First-principles data

Task: estimate the MACE-MPA-0+D3(BJ) (machine-learned potential) result for Zr2SrCaO6 (Cmmm).
Answer: minimum optical phonon frequency ω_min at the Γ point (imaginary modes negative) -112.7 1/cm

Q: What does PET-OMat-S (machine-learned potential) give for TiNiGePb (Pmn21)?
A: The minimum optical phonon frequency ω_min at the Γ point (imaginary modes negative) is 53.47 1/cm.